crystal  system  functional  remark  result
dried amorphous SiO2, with strained, exposed Si and 1.4 free OH per nm²  band of the bend of OH bonded to Si (mixed with the Si-O stretch of OH bonded to Si; one mode per cell) at the reacting site before the step O-H* + SiMe3(NMe2) → O-SiMe3* + HNMe2, 1.5 nm² cell  DFT-PBEsol  not checked against measurements; one small patch, and a learned potential made the glass  IR intensity per cell with the field normal to the surface 54 km/mol
gaseous AlH2(NEtMe2)  name: (ethyldimethylamine)dihydridoaluminium  binary-encounter-Bethe (BEB) theory on Hartree-Fock orbitals with an ωB97M-V threshold  not checked against measurements  50 eV total electron ionisation (EI) cross-section 16.5 Å²; 70 eV total electron ionisation (EI) cross-section 17.1 Å²; 100 eV total electron ionisation (EI) cross-section 16.3 Å²; 200 eV total electron ionisation (EI) cross-section 12.6 Å²; 500 eV total electron ionisation (EI) cross-section 7.24 Å²; 1000 eV total electron ionisation (EI) cross-section 4.36 Å²
the gas-phase ligand exchange WCl5 + Si2H6 → WHCl4 + SiH3SiH2Cl  -  ωB97X-D3(BJ)  -  reaction entropy change ΔS at 298 K and a pressure of 1 bar 36.7 J/(mol K); zero-point vibrational energy contribution to the heat of reaction 3.3 kJ/mol
gas-phase reaction Nb(OMe)5 + H2O → Nb(OH)(OMe)4 + MeOH  -  transition-state theory on ωB97M(2)//PBE0-D3(BJ)  not checked against measurements; the saddle lies below the separated products; the reactants first form a complex; the barrier from the reactants' complex may be much higher  log10 of the pseudo-first-order rate constant in s⁻¹ at 100 Pa of co-reactant and 200 °C 3.2; log10 of the pseudo-first-order rate constant in s⁻¹ at 100 Pa of co-reactant and 300 °C 2.9; log10 of the pseudo-first-order rate constant in s⁻¹ at 100 Pa of co-reactant and 400 °C 2.7
fluorinated anatase TiO2(001), with 4.7 terminal F per nm²  etch step *TiF + *O + HF(g) + H2O(g) → *TiF-F + *O-H + H2O(g) (HF splitting its H-F bond over TiF and O, with H2O as the proton's relay), 1.28 nm² cell  ωB97M-V//r²SCAN+rVV10  not checked against measurements  overall reaction energy, separated reactants to separated products -1.00 eV; ΔE from separated reactants to adsorbed products, prior to desorption -1.68 eV; desorption energy (E_des) of the gas-phase product 0.68 eV
gas-phase reaction ZrF4 + NH3 → ZrF3(NH2) + HF  -  CCSD(T)//PBE0-D3(BJ)  not checked against measurements  reaction enthalpy ΔHr at T = 298 K 106.1 kJ/mol
the reaction CH3NH* → CH3* + NH* on Si-terminated C54-TiSi2(111)  -  r²SCAN+rVV10//rev-vdW-DF2  the same calculation in rev-vdW-DF2 missed its lab check  forward barrier Ea,fwd, referenced to the adsorbed reactant 1.99 eV
CH3CN(a) → CH2CN(a) + H(a) on the Mo(110) facet  -  optB88-vdW//rev-vdW-DF2  not checked against measurements  ΔE of reaction with adsorbates at infinite separation 0.26 eV